Calculated properties

a free-standing (100) film of 8 cation layers cut from polar orthorhombic (Pca21) HfO2 (polar axis c, in-plane lattice relaxed, with areas as cut, bare) was studied in r2SCAN+rVV10 (remark: not checked against measurements), where its ECoN in cation layer 1 from the surface (mean of both sides) equals 4.9, its ECoN in cation layer 2 from the surface (mean of both sides) equals 6.2, its ECoN in cation layer 3 from the surface (mean of both sides) equals 6.5 and its ECoN in cation layer 4 from the surface (mean of both sides) equals 6.7.

a slab model of the monoclinic ZrO$_{2}$ (100) surface (P21/c, free-standing, 6 cation layers) (added O coverage of 1 per 28 Å² on each face, bound as peroxide) was studied in r2SCAN+rVV10 (remark: not checked against measurements), where its ECoN in cation layer 1 from the surface (mean of both sides) equals 6.2, its ECoN in cation layer 2 from the surface (mean of both sides) equals 6.7 and its ECoN in cation layer 3 from the surface (mean of both sides) equals 6.7.

a free-standing (101) film of 5 cation layers cut from tetragonal (P42/nmc) Hf0.5Zr0.5O2 (indexed on a 3.6 × 3.6 × 5.2 Å cell, Hf and Zr in alternate planes, with 4 × (O replaced by NH) on each face per 45 Å² cell) was studied in r2SCAN+rVV10 (remark: not checked against measurements; sensitive to the arrangement of H), where its ECoN in cation layer 1 (numbered from the side with the higher vacuum level) equals 6.5, its ECoN in cation layer 2 (numbered from the side with the higher vacuum level) equals 7.1, its ECoN in cation layer 3 (numbered from the side with the higher vacuum level) equals 6.7, its ECoN in cation layer 4 (numbered from the side with the higher vacuum level) equals 6.3 and its ECoN in cation layer 5 (numbered from the side with the higher vacuum level) equals 5.8.